{"compound": "TiWNi2", "space_group": "No. 123", "system": "(110) slab, 7.5 Å thick", "method": "GGA-PBEsol", "work function [eV]": 4.19}